Computed values

At the r²SCAN + spin-orbit coupling level, monoclinic CuS₂Br (space group P2₁/c) shows a spin-splitting energy ΔE (VB) of 0.00 meV, a k-linear spin-splitting coefficient of the valence band of 0.00 eV Å, a spin splitting Δ_CB of 0.00 meV and a spin-splitting strength α in the conduction band of 0.00 eV Å.
According to r²SCAN+rVV10, monoclinic CsInPuSe₃ (space group P2₁/m) has an average Bader volume of Cs of 38.3 Å^3, an average Bader volume of In of 24.0 Å^3, an average Bader volume of Pu of 20.9 Å^3 and an average Bader volume of Se of 38.0 Å^3.
At the DFT-r2SCAN level, Ag12In3Sn (space group P4/mmm) shows a worst-axis ρ_0λ of 11.9 ×10⁻¹⁶ Ω m².
At the DFT-r2SCAN level, orthorhombic La₂Rh₃ (space group Fdd2) shows an average volume per atom of 21.4 A^3/atom.
At the DFT-r2SCAN level, tetragonal Ag₂SnF₆ (space group P4₂/mnm) shows an effective mass of electrons in the (001) plane of 0.52 m₀ and an electron effective mass along c of 0.50 m₀.
At the r²SCAN+rVV10 level, orthorhombic RbBeScSe₃ (space group Cmcm) shows a m_h* along a of 0.21 m₀, a hole effective mass along the c axis of 1.6 m₀ and a hole effective mass along the b axis of 4.8 m₀.
At the DFT-r2SCAN level, tetragonal MgGa₂Al (space group P4/mmm) shows a CIELAB lightness L* of 94, an a* coordinate in CIELAB color space of 0.00, a b* value of -1 and a C* (CIELAB color) of 1.
According to r²SCAN+rVV10, formic acid (CH2O2) (space group Pna21) has an E_form of -0.94 eV per atom.
According to DFT-r2SCAN, rhombohedral Sr₇Y₆SeF₃₀ (space group R3̄) has an E above hull of 0.0 meV atom⁻¹, an atomization energy per atom of 5.82 eV per atom and a crystallographic density D_x of 5.01 g/cm3.
At the DFT-r2SCAN level, tetragonal ZnIn₄ (space group I4/mmm) shows a bulk modulus of 45 GPa.
According to DFT-r2SCAN, orthorhombic Na₂MgCuH₅ (space group Cmc2₁) has an energy spacing of the two uppermost valence bands of 0.08 eV.
According to DFT-r2SCAN, ZrTaAs (space group I4/mmm) has a Fermi-level density of states of 0.45 per eV per atom.